DFT results

Formula & Space group & Case & Method & Remark & Result \\
\hline
MgHfBi2 & R-3m & - & r²SCAN+rVV10 & - & electronic DOS in a window of about ±0.2 eV centered on the Fermi energy 0.284 states/eV per atom; Fermi velocity averaged over the Fermi surface 5.573 10⁵ m/s \\
orthorhombic GeF$_2$ & No. 62 & - & PBE0@PBE & doubtful: the step to a band edge, which was taken from another method's bands, may not hold here & calculated energy gap 6.0 eV \\
monoclinic ordered Si$_{0.5}$Ge$_{0.5}$ & No. 6 & (001) biaxial strain, ε$_∥$ = +2%, ε$_⊥$ = 0 & HSE06@PBE & - & calculated minimum direct band gap 0.676 eV \\
orthorhombic Fe$_2$MoB$_4$ & No. 71 & [010] axis strained uniaxially by -1% & DFT-r2SCAN & - & magnetization M 0.3 μB per atom \\